Calculated properties

Q: What does B3LYP-D4/C-PCM with no outer waters give for aqueous-phase [Bi(C2H3O2)2(H2O)5]+ (distorted dodecahedral, singlet, ligand bound by 3 carboxyl O; ligand, in any protonation state: acetate)?
A: The length of the shortest bond between Bi and a carboxyl O of the ligand is 2.323 Å, the length of the longest bismuth–carboxyl oxygen bond is 2.459 Å, the shortest Bi–OH2 bond length is 2.550 Å and the length of the longest bismuth–water bond is 2.696 Å.